## clean (111) surface of copper, band of the umbrella of CH3 bonded to Si (3 modes per cell) at the reacting site after the step SiMe3(NMe2) → SiMe3* + NMe2*, in-plane cell area of 0.9 nm²
rev-vdW-DF2 results
remark: such values missed their lab check in r2SCAN+rVV10; the product may have lower forms
intensity-weighted harmonic frequency ΣI_iω_i/ΣI_i: 1218 cm-1

## wurtzite GaN (space group No. 186), nearest-neighbor $\mathrm{P_{N}}$–$\mathrm{P_{N}}$ pair, charge +2, Cs symmetry, local vibrational mode: the 2nd highest of 4, in a phonon gap
PBEsol at r²SCAN's lattice results
remark: its lab check passed, but had no case like this
harmonic vibrational frequency: 437 cm-1

## hydroxylated monoclinic ZrO$_2$(001) slab carrying 7.5 bridging OH groups per square nanometer, band of the O-H stretch of OH bonded to Mo and two Zr (one mode per cell) at the reacting site after the step O-H* + MoO2Cl2 → O-MoO2Cl* + HCl, in-plane cell area of 1.1 nm²
PBEsol results
remark: such values missed their lab check in r2SCAN+rVV10; the product may have lower forms
harmonic frequency: 3640 cm-1

## OH-terminated amorphous InGaZnO$_4$ (6.9 OH nm⁻²), band of the umbrella of SiH3 bonded to O (mixed with the antisymmetric deformation of SiH3 bonded to O; one mode per cell) at the reacting site before the step O-H* + O-SiH3* → (O)2SiH2* + H2 (earlier: SiH3(NiPr2) binds at O-H and loses NiPr2 as HNiPr2), in-plane cell area of 1.2 nm²
r²SCAN+rVV10 results
remark: such values missed their lab check in r2SCAN+rVV10; one small patch, and a learned potential made the glass
harmonic frequency: 978 cm-1

## α-cristobalite SiO2(101) with 4.9 single silanols per nm², band of the S-H stretch of SH bonded to Hf (one mode per cell) at the reacting site after the step O-HfBr3* + H2S → O-HfBr2(SH)* + HBr (earlier: HfBr4 binds at O-H and loses Br as HBr), 1.6 nm² cell
rev-vdW-DF2 results
remark: such values missed their lab check in r2SCAN+rVV10; the product may have lower forms
harmonic frequency: 2561 cm-1

## β-Si$_3$N$_4$(0001) covered with OH (6.0 nm⁻²) and NH (6.0 nm⁻²), band of the bend of OH bonded to Si (one mode per cell) at the reacting site after the step O-H* + SiMe3(NMe2) → O-SiMe3* + HNMe2, in-plane cell area of 1.5 nm²
PBEsol results
remark: such values missed their lab check in r2SCAN+rVV10; the product may have lower forms
harmonic frequency: 1066 cm-1

## zinc blende InP, nearest-neighbor $\mathrm{N_{P}}$–$\mathrm{O_{P}}$ pair, charge +1, Cs symmetry, local vibrational mode: the 6th highest of 6, in a phonon gap
r2SCAN results
remark: its lab check passed, but had no case like this; the structure may be metastable in r2SCAN
harmonic vibrational frequency: 227 cm-1
harmonic LVM frequency with the defect's ¹⁶O replaced by ¹⁸O: 217 cm-1

## H-terminated Si(100)-(2×1) (one H per dimer atom), band of the umbrella of CH3 bonded to C (mixed with the wag of CH2 bonded to C and N; 7 modes per cell) at the reacting site after the step Si-H* + Hf(NEt2)4 → Si-Hf(NEt2)3* + HNEt2, in-plane cell area of 1.2 nm²
rev-vdW-DF2 results
remark: the product may have lower forms
intensity-weighted harmonic frequency ΣI_iω_i/ΣI_i: 1346 cm-1

## clean (110) surface of molybdenum, band of the antisymmetric Mo-N stretch of N bonded to two C and two Mo (mixed with the skeletal bend at N bonded to two C and two Mo; one mode per cell) at the reacting site before the step NMe2* → MeN=CH2* + H* (earlier: NMe2 is adsorbed alone), in-plane cell area of 1.1 nm²
rev-vdW-DF2 results
remark: such values missed their lab check in r2SCAN+rVV10
harmonic frequency: 387 cm-1

## hydroxylated hexagonal La2O3(0001), with 10.0 OH per nm², band of the O-H stretch of OH bonded to three La (the higher in wavenumber of 2 such; 3 modes per cell) at the reacting site before the step O-H* + MoO2Cl2 → O-MoO2Cl* + HCl, 1.2 nm² cell
rev-vdW-DF2 results
remark: such values missed their lab check in r2SCAN+rVV10; one of several forms of this termination
intensity-weighted harmonic frequency ΣI_iω_i/ΣI_i: 3690 cm-1

## diamond-cubic Ge (space group Fd-3m), S on Ge's site next to interstitial O, at the measured lattice, charge +2, Cs symmetry, local vibrational mode: the 3rd highest of 3
r2SCAN results
harmonic vibrational frequency: 311 cm-1
harmonic mode frequency ω (64-site supercell, Brillouin zone sampled at one point): 313 cm-1
harmonic frequency with ³⁴S substituted for the defect's ³²S: 305 cm-1

## hydroxylated α-Al$_2$O$_3$(0001) surface with 15.3 bridging OH groups per nm², band of the O-H stretch of weakly hydrogen-bonded OH bonded to two Al (2 modes per cell) at the reacting site before the step O-H* + O-HfCl3* → (O)2HfCl2* + HCl (earlier: HfCl4 binds at O-H and loses Cl as HCl), in-plane cell area of 1.4 nm²
rev-vdW-DF2 results
remark: such values missed their lab check in r2SCAN+rVV10
intensity-weighted harmonic frequency ΣI_iω_i/ΣI_i: 3581 cm-1

## 4H-SiC (space group No. 186), nearest-neighbor $\mathrm{B_{Si}}$–$\mathrm{O_{C}}$ pair, 4H polytype, charge +1, Cs symmetry, local vibrational mode: the 2nd highest of 2, mostly of atoms other than the defect's B and O, in a phonon gap
HSE06 at r²SCAN's lattice results
remark: its lab check passed, but had no case like this
harmonic vibrational frequency: 704 cm-1

## AlN(10-10), with one OH on each top Al and one H on each top N, band of the antisymmetric deformation of CH3 bonded to N (12 modes per cell) at the reacting site after the step O-H* + Hf(NMe2)4 → O-Hf(NMe2)3* + HNMe2, 0.9 nm² cell
rev-vdW-DF2 results
remark: the product may have lower forms
intensity-weighted harmonic frequency ΣI_iω_i/ΣI_i: 1436 cm-1

## 2H-MoS$_2$ (space group No. 194), nearest-neighbor $\mathrm{C_{S}}$–$\mathrm{C_{S}}$ pair, 2H polytype, at the measured lattice, charge 0, D3h symmetry, local vibrational mode: the 2nd highest of 5, shared by the defect's C and C, 2-fold degenerate
r2SCAN results
harmonic vibrational frequency: 702 cm-1
harmonic vibrational wavenumber (fewer displacements, as in the comparison of functionals): 704 cm-1
harmonic frequency with both ¹²C atoms of the defect replaced by ¹³C: 677 cm-1

## aminated monoclinic HfO2(001), with 3.8 bridging NH2 and 3.8 bridging OH per nm², band of the N-H stretch of weakly hydrogen-bonded NH bonded to two Hf and Si (one mode per cell) at the reacting site after the step N-H* + SiMe3(NMe2) → N-SiMe3* + HNMe2, 1.1 nm² cell
PBEsol results
remark: such values missed their lab check in r2SCAN+rVV10; the product may have lower forms
harmonic frequency: 3280 cm-1

## clean (110) surface of tungsten, band of the antisymmetric C-H stretch of CH3 bonded to C (the lower in wavenumber of 2 such; 2 modes per cell) at the reacting site after the step Ru(dmbd)(CO)3 → Ru(dmbd)(CO)2* + CO* (dmbd = 2,3-dimethylbutadiene), in-plane cell area of 1.1 nm²
rev-vdW-DF2 results
remark: such values missed their lab check in r2SCAN+rVV10; the product may have lower forms
intensity-weighted harmonic frequency ΣI_iω_i/ΣI_i: 2960 cm-1

## wurtzite BeO, nearest-neighbor $\mathrm{v_{Be}}$–$\mathrm{H_{i}}$ pair, charge -1, Cs symmetry, local vibrational mode: the highest of 3, mainly a stretch of O-H
RPBE at r²SCAN's lattice results
harmonic vibrational frequency: 3119 cm-1

## clean (0001) surface of ruthenium, band of the wag of CH2 bonded to N and Ru (mixed with the rock of CH3 bonded to N; one mode per cell) at the reacting site after the step NMe2* → MeN=CH2* + H* (earlier: NMe2 is adsorbed alone), in-plane cell area of 1.0 nm²
rev-vdW-DF2 results
remark: such values missed their lab check in r2SCAN+rVV10; the product may have lower forms
harmonic frequency: 1034 cm-1

## bixbyite In2O3 (space group Ia-3), N on O's site next to Zn on In's site, charge +4, C1 symmetry, local vibrational mode: the highest of 4 found about its light atoms
PBEsol at r²SCAN's lattice results
remark: its lab check passed, but had no case like this; the defect has a further local mode, which wasn't calculated
harmonic vibrational frequency: 1325 cm-1

## zinc blende AlAs (space group No. 216), nearest-neighbor $\mathrm{C_{As}}$–$\mathrm{v_{As}}$ pair, charge 0, Cs symmetry, local vibrational mode: the 11th highest of 11 found about its light atoms, mostly of atoms other than the defect's C, in a phonon gap
r2SCAN results
remark: its lab check passed, but had no case like this; the defect has a further local mode, which wasn't calculated
harmonic vibrational frequency: 258 cm-1
harmonic frequency with ¹³C substituted for ¹²C at the defect C atom: 257 cm-1

## cubic Sc$_2$O$_3$, nearest-neighbor $\mathrm{Al_{Sc}}$–$\mathrm{N_{O}}$ pair, charge +4, C1 symmetry, local vibrational mode: the highest of 6 found about its light atoms
HSE06 at r²SCAN's lattice results
remark: its lab check passed, but had no case like this
harmonic vibrational frequency: 1330 cm-1

## bare Ir(111), band of the antisymmetric C-H stretch of CH3 bonded to N (the 3rd highest in wavenumber of 3 such; 2 modes per cell) at the reacting site after the step Ti(NMe2)4 → Ti(NMe2)3* + NMe2*, 1.0 nm² cell
r²SCAN+rVV10 results
remark: such values missed their lab check in r2SCAN+rVV10; the product may have lower forms
intensity-weighted harmonic frequency ΣI_iω_i/ΣI_i: 2957 cm-1
band position with Morse anharmonic correction: 2823 cm-1
ω$_{harm}$ (D in place of H): 2190 cm-1

## Cu$_2$O (space group No. 224), nearest-neighbor $\mathrm{v_{Cu}}$–$\mathrm{H_{i}}$ pair, charge 0, C3v symmetry, local vibrational mode: the 2nd highest of 5, a bend or wag of H across its bond to O, 2-fold degenerate
RPBE at r²SCAN's lattice results
remark: may depend on the cell's size and k-points
harmonic vibrational frequency: 1219 cm-1